First-principles data

* orthorhombic thallium copper tin sulfide (Tl₂Cu₂SnS₄) (#72): HSE06 enthalpy of formation -0.41 eV atom⁻¹
* T2-MgAl₂C₂: HSE06 enthalpy of formation -0.14 eV atom⁻¹
* Mg2FeAlPO3 (P4/nmm): r2SCAN enthalpy of formation -2.08 eV atom⁻¹
* rhombohedral potassium zirconium selenide (KZr₄Se₈) (#166): r2SCAN enthalpy of formation -1.62 eV atom⁻¹